Zr4CN3 in P-1, no. 2, B-on-C substitution, substitution level 1/4 / r2SCAN / a-axis lattice constant 3.278 Å / lattice constant b 7.316 Å / c-axis length 8.655 Å / mean dopant–neighbour distance over the 6 closest atoms 2.327 Å / volume change per atom 0.745 %
NbSn2S4Se2 in C2/m, no. 12 / r²SCAN+D3(BJ) / a-axis lattice constant 13.61 Å / lattice constant b 3.597 Å / c-axis length 8.849 Å / ρ_calc 4.858 g/cm3 / average nearest-neighbour interatomic distance 2.541 Å / lattice parameter β (conventional cell) 103.4 degrees
Cs2CrHg2Br4 in I4/mmm, no. 139, Cd-on-Hg substitution, substitution level 1/8 / r2SCAN / a-axis lattice constant 8.232 Å / c-axis length 9.276 Å / mean dopant–neighbour distance over the 2 closest atoms 3.096 Å / volume change per atom -0.040 %
RuSn2 in I4/mcm, no. 140, Mg-on-Sn substitution, substitution level 1/16 / r2SCAN / a-axis lattice constant 6.372 Å / c-axis length 5.776 Å / mean dopant–neighbour distance over the 15 closest atoms 3.219 Å / volume change per atom -0.193 %